First-principles data

Within PBEsol, the (111) surface plane of cobalt (Co) [No. 225] (thickness t = 10.2 Å) is found to have an electronic density of states near the Fermi level (within about 0.2 eV) of 1.168 states/eV per atom, a spin polarization ratio near the Fermi energy of -73.47 % and a maximum atom-resolved spin moment of 1.733 μ_B. CuSe [F-43m] was studied in PBEsol, where its electronic density of states near the Fermi level (within about 0.2 eV) equals 0.774 states/eV per atom and its mean magnitude of the group velocity on the Fermi surface equals 5.469 10⁵ m/s.